A Mo interstitial defect (Moᵢ) in 4H-carborundum [P6₃mc] was studied in HSE06, where its closest molybdenum–carbon distance, charge state +3 equals 2.11 Å, its closest molybdenum–carbon distance, charge state +2 equals 2.13 Å, its closest molybdenum–silicon distance, charge state +1 equals 2.18 Å and its closest molybdenum–silicon distance, charge state 0 equals 2.19 Å.